Calculated properties

diffusion of the interstitial C along the coincidence interface of RuAl(110) with Si-terminated 3C-SiC(111), 13:20 coincidence cell, rotation angle 16.1°, SiC strained by 0.8% and -1.3%; DFT (r2SCAN) (remark: this method missed its lab check; an idealized interface); segregation energy relative to the same defect in bulk RuAl (negative = favourable) -0.17 eV
diffusion of the interstitial N along the coincidence interface of RuAl(110) with Ti-terminated TiN(111), matched at 13:21 surface cells, rotated by 11.3°, TiN strained by 1.7% and -1.2%; RPBE (remark: the same calculation in r2SCAN missed its lab check; an idealized interface); segregation energy relative to the same defect in bulk RuAl (negative = favourable) -2.19 eV